{"formula": "lead tin titanium sulfide (Pb2SnTiS6)", "sg": "Amm2", "xc": "DFT-r2SCAN", "me* [m_e]": 1.10}
{"formula": "simple cubic Sb", "xc": "PBE+D3(BJ)", "elastic constant C44 [GPa]": 9.86}
{"formula": "MgZn4SeTe4", "sg": "Imm2", "case": "+1.2% uniaxial strain along [001]", "xc": "PET-MAD-S 1.6+D3(BJ) (machine-learned potential)", "volume per atom [Å3/atom]": 28}
{"formula": "chalcopyrite ZnSiAs2", "sg": "I-42d", "case": "-3% biaxial strain in the (001) plane, other dimensions held", "xc": "DFT-PBEsol", "⟨dNN⟩ [Å]": 2.342, "minimum first-shell distance around Zn [Å]": 2.382, "first-shell Zn bond distance (max.) [Å]": 2.382}
{"formula": "cubic ReO3", "sg": "Pm-3m", "case": "+1% biaxial strain in the (110) plane", "xc": "WC", "lowest ω_opt(Γ) (< 0 if imaginary) [cm-1]": 347.2}
{"formula": "titanium molybdenum aluminum carbide (TiMoAlC)", "sg": "P-3m1", "case": "at 2 GPa", "xc": "DFT-PBEsol", "lowest ω_opt(Γ) (< 0 if imaginary) [cm-1]": 96.55}
{"formula": "tantalum molybdenum nitride (TaMo3N4)", "sg": "P-3m1", "case": "on the lattice of VMo3N4", "xc": "DFT-PBE", "N(E) within ~0.2 eV of EF [states/eV per atom]": 0.360}
{"formula": "SbBN2", "sg": "P-6m2", "xc": "rev-vdW-DF2", "N(E) within ~0.4 eV of EF [states/eV per atom]": 0.207}